Calculated properties

At the TPSS level, BeZn6S7 (space group R3m) shows a calculated band gap of 2.55 eV.

According to HSE12s, ordered Pt3In0.5Al0.5 (space group #123) has a calculated band gap of 0.00 eV.

According to PBEsol+D3(BJ), C2KO6Tl (space group #148) has a calculated band gap of 1.79 eV.

According to SCAN+rVV10, BGaN2 (space group #115) (+2% uniaxial strain along [110]) has a calculated band gap of 3.47 eV.

At the AM05 level, Fe2PtNi3 intermetallic (space group #123) (-2.4% biaxial strain in the (001) plane) shows a calculated band gap of 0.00 eV.

At the DFT-LDA level, ZrRuOsAl intermetallic (space group #216) shows a calculated band gap of 0.00 eV.

According to r2SCAN meta-GGA, NbMo7 intermetallic (space group #123) (at 20 GPa) has a calculated band gap of 0.00 eV.

According to HSE06 hybrid DFT, Cs4S3Se2Te (space group #9) (P1 order with 38% unlike pairs) (remark: doubtful: a label or description may not fit the structure that was computed) has a calculated band gap of 1.87 eV.

At the HSE06 hybrid DFT level, AlLiO6PbSn (space group #146) shows a calculated band gap of 2.80 eV.

According to DFT (PBEsol), Ta2Ti5 (space group C2/m) has a calculated band gap of 0.00 eV.

At the WC level, CsCl-type CoSi (space group Pm-3m) shows a calculated band gap of 0.00 eV.

At the PBEsol+DMFT level, Bi3CaFe3O12Ti (space group #146) (on the lattice of SrBi3Fe3TiO12) shows a calculated band gap of 2.50 eV.

According to HSE06 hybrid DFT, V5CuC2 (vanadium copper carbide) (space group #71) (on the lattice of V5AuC2) has a calculated band gap of 0.00 eV.

According to GW (G0W0 from r2SCAN), ordered PbSe0.75Te0.25 (space group #99) has a calculated band gap of 0.67 eV.

At the r2SCAN meta-GGA level, Pd3Al7 intermetallic (space group #229) shows a calculated band gap of 0.00 eV.

At the DFT (PBEsol) level, V7Cu intermetallic (space group #229) shows a calculated band gap of 0.00 eV.